Calculated properties

## pristine monoclinic HfO₂(1̄11) slab after adding 3.1 HF per nm² as adsorbate, 1.31 nm² surface cell
HSE06//r²SCAN+rVV10 results
remark: a rebuilt layer, which a real surface needn't reach
E_vac(modified) − E_vac(unmodified), each relative to the potential deep in the slab: 0.43 eV